Computed values

Compound & Symmetry & Method & Result \\
\hline
Sc4Rh2Ir & R-3m & r²SCAN & CIE 1976 lightness 76; CIELAB a* 6; colour coordinate b* 11; C* 13 \\
Ti4NbIr5 & P4/mmm & r²SCAN & plasma frequency 4.64 eV; rms Fermi velocity ⟨v_F²⟩^(1/2) 4.18 ×10⁵ m/s; figure of merit ρ0λ 11.2 ×10⁻¹⁶ Ω m²; ħω_p,min 3.71 eV; plasma frequency along the direction where it is highest 5.04 eV; ρλ product along the best axis 9.43 ×10⁻¹⁶ Ω m² \\
Sc2Ni2Ga & C2/c & r²SCAN & elastic modulus c11 187 GPa; elastic modulus c12 92.6 GPa; elastic modulus c13 87.2 GPa; elastic modulus c22 155 GPa; elastic modulus c23 91.9 GPa; elastic modulus c33 168 GPa \\
Mg2SnNb2O8 & C2/c & r²SCAN & mean Bader effective charge QB of Mg 1.76 e; mean Bader effective charge QB of Sn 1.59 e; mean Bader effective charge QB of Nb 2.81 e; mean Bader effective charge QB of O -1.34 e \\
VCrMnIr & F-43m & r²SCAN & Fermi-level density of states 0.60 per eV per atom \\
MgTi3O6 & R-3 & HSE & largest unsigned sphere-projected magnetic moment among titanium sites 0.45 μB \\
BiMgF5 & P21/c & r²SCAN & cell volume per atom 14.0 Å³/atom \\
CaAl2 & Imma & r²SCAN & mean interband ε″ (800–2500 nm) 28 \\
NiU3O10 & P-1 & r²SCAN+U & elastic modulus c45 14.2 GPa; elastic modulus c46 -30.5 GPa; elastic modulus c56 -33.6 GPa \\
Fe2OBr3 & C2/m & r²SCAN+U+rVV10 shifted to the HSE06 gap & calculated optical absorption onset relative to Eg 0.01 eV; direct optical absorption onset E_onset at 10 μm⁻¹ 2.39 eV; direct optical absorption coefficient α at λ = 589 nm 3.5 per μm; η_max of an ideal 0.5 μm thick solar cell (direct transitions only) 26.1 % \\
Sr4N2Cl5 & Immm & r²SCAN+rVV10 & net spin moment 0.00 μB per atom \\
Na6BeS4 & P63mc & r²SCAN & energy separation ΔE to the next valence band 0.05 eV \\
MgTaB4 & Immm & r²SCAN & imaginary part of the interband dielectric function at 3 eV 12; imaginary part of the interband dielectric function at 5 eV 8.3 \\
Ca4Ta2O9 & P63/m & r²SCAN & mean Bader effective charge QB of Ca 1.61 e; mean Bader effective charge QB of Ta 2.91 e; mean Bader effective charge QB of O -1.36 e \\
Eu2PdZn & Pmc21 & r²SCAN & 5d-projected electron count per Eu site in the occupied bands 1.6; Eu 5d-band center vs. EF (occupied states) -1.96 eV; 4f-projected electron count per Eu site in the occupied bands 6.9; Eu 4f-band center vs. EF (occupied states) -0.42 eV; 4d-projected electron count per Pd site in the occupied bands 9.4; Pd 4d-band center vs. EF (occupied states) -3.08 eV \\
CuMgP2O7 & P21/c & r²SCAN shifted to the HSE06 gap & refractive index at 44° from [001] at a wavelength of 589 nm 1.61; index of refraction along b at a wavelength of 589 nm 1.72; principal refractive index at 589 nm (21° from a) 1.73 \\